Computed values

bare W(110) surface, surface W atom (bonded to 10 W, and to 2 C of the adsorbate; 0.1 Å below the adsorbate-free surface's top heavy atom) beside intact adsorbed hexafluorobutadiene, coverage 0.88 per nm²; r2SCAN ΔSCF on r2SCAN+rVV10 geometries (remark: its lab check passed, but had no case like this; at best metastable, as a reacted form is lower); core-level W 4f7/2 binding energy (from the Fermi level, calibrated to one measured line): 30.74 eV; core-level W 4f7/2 binding-energy shift (relative to the substrate's own line): -0.65 eV; initial-state part of the W 4f7/2 shift (relative to the substrate's own line): -0.59 eV; final-state (screening) part of the W 4f7/2 shift (relative to the substrate's own line): -0.06 eV